{"compound": "reaction CH3OH* → CH3* + OH* on Ru(0001) precovered with 1.9 (MeCp) per nm²", "system": "surface cell area 1.59 nm²", "method": "RPBE//rev-vdW-DF2", "remark": "the clean surface's cell may differ in width", "E_TS(covered) − E_TS(clean), both relative to the gas phase [eV]": -0.04}
{"compound": "reconstructed clean β-Si3N4(0001)", "system": "one impact of a neutral 35 eV Ar atom, perpendicular impact aimed 0.1 Å from the highest Si atom, trajectory 0.10 Å from an Si lying 0.6 Å below the top and 1.66 Å from an N at the top, slab temperature 0 K", "method": "RPBE on r2SCAN geometries", "remark": "not checked against measurements; one trajectory, not a mean", "E_final − E_initial (relaxed slab + outgoing species at rest vs. untouched slab + free projectile) [eV]": 0.78}
{"compound": "NiAl", "space_group": "Pm-3m", "system": "I trapped at a vacancy of Al, I next to 8 Ni and 6 Al", "method": "r²SCAN", "remark": "rough, from a coarse k-mesh", "Ω_rel [Å3]": 12.6}
{"compound": "adsorbate-free VN(100)", "system": "0.67 nm² surface cell", "method": "rev-vdW-DF2//r2SCAN+rVV10", "remark": "its electronic state is in doubt", "E_vac − E_F [eV]": 4.04}
{"compound": "one Cs atom on free-standing graphene with a divacancy whose 4 rim atoms are alternately substituted by N and O", "system": "at its adsorption site", "method": "r2SCAN+rVV10", "remark": "this method missed its lab check", "distance of the atom from the monolayer mid-plane [Å]": 2.29}
{"compound": "molybdenum nitride MoN", "space_group": "Pnma", "system": "C interstitial, another low-energy site, C kicks out an N and takes its site, C next to 1 N, host N displaced off lattice sites, 0.52 Å from the nearest ideal N site", "method": "RPBE on rescaled r2SCAN geometries", "remark": "not checked against measurements", "energy relative to r2SCAN's most stable site (C next to 6 Mo, host N displaced off the lattice sites), without zero-point energy [eV]": 0.24}
{"compound": "product complex of the gas-phase ligand exchange Nb(N(CH3)2)5 + Al(CH3)3 → Nb(N(CH3)2)4(CH3) + Al(N(CH3)2)(CH3)2", "system": "spin-zero state", "method": "ωB97M-V//ωB97X-D3(BJ)", "remark": "not checked against measurements", "enthalpy at 298 K with respect to the infinitely separated reactants [kJ/mol]": -93.8}
{"compound": "TS for O penetration into the Si/Ti-terminated Ti5Si3(0001) surface", "system": "4.2 O/nm² (2/cell), weakest-bound adatom, surface ↔ subsurface (≤ 2.15 Å deep), most stable site of each, rest on the surface", "method": "rev-vdW-DF2", "remark": "the saddle leads to a state with another adatom moved", "largest O-induced displacement of a host atom (all O atoms in the cell combined) [Å]": 0.54, "elastic energy stored in the cell's host lattice by all its oxygen atoms [eV]": 1.00}